{"formula": "AlIn₃Sb₄", "sg": "C2/m", "xc": "DFT-PBEsol", "lattice parameter a [Å]": 14.21, "b-axis length [Å]": 4.178, "unit-cell parameter c [Å]": 7.189, "density ρ [g cm⁻³]": 6.767, "mean nearest-neighbour (NN) spacing [Å]": 2.911, "conventional unit cell angle β [°]": 99.32}
{"formula": "Ca2Ru2O7", "sg": "I41/amd", "case": "Se substituting for O (next to 4 Ca), 1 in 28", "xc": "DFT-r2SCAN", "remark": "doubtful", "ΔE_sub [eV]": 4.73}
{"formula": "YHOSe(010) surface", "sg": "P2₁/m", "case": "13.8 Å thick", "xc": "r²SCAN+D3(BJ)", "surface energy [J m-2]": 0.86}
{"formula": "ZnSnSbBi(112̄0) surface", "sg": "R3m", "case": "9.1 Å thick", "xc": "MACE-MPA-0 (machine-learned potential)", "surface energy [J m-2]": 0.28}
{"formula": "Al₅P₄Sb", "sg": "Cm", "case": "neutral Al vacancy (V_Al) (site 3 of 5), 50-atom supercell", "xc": "HISS", "theoretical widest band gap in the vicinity of the Fermi level [eV]": 0.994, "theoretical electronic gap between occupied and empty levels [eV]": 0.994, "net spin magnetization integrated over the cell [μ_B]": 1, "largest single-site spin moment (m_max) [μ_B]": 0.166}
{"formula": "Ta₂SrO₆(112̄0) surface", "sg": "P3̄1m", "case": "5.3 Å thick", "xc": "r²SCAN+D3(BJ)-ATM", "theoretical E_g [eV]": 4.92, "lab value": "bulk Ta2SrO6 (orthorhombic, Pnma): band gap = 4.4 eV"}
{"formula": "RhPtCu2", "sg": "R3m", "case": "(11-20) surface, 5.3 Å film", "xc": "DFT-PBEsol", "work function Φ [eV]": 4.92}
{"formula": "ZnHgSSe(110) surface", "sg": "P222₁", "case": "8.1 Å thick", "xc": "DFT-r2SCAN", "conduction band minimum below the vacuum level [eV]": 4.25}